Computed values

According to r2SCAN+rVV10, an As-for-S substitution (AsS) in wurtzite cadmium(II) sulfide [P63mc] (remark: the spin is unsure) has a unpaired electrons (charge +3) of 0.0, a unpaired electrons (charge 0) of 1 and a unpaired electrons (charge -1) of 0.0.
According to r2SCAN, interstitial Mn in β-Si3N4 [P63/m] (remark: a lower state may be missing) has a unpaired electrons (charge +2) of 5, a unpaired electrons (charge +1) of 4, a unpaired electrons (charge 0) of 3, a unpaired electrons (charge -2) of 3, a unpaired electrons (charge -3) of 4 and a unpaired electrons (charge -4) of 1.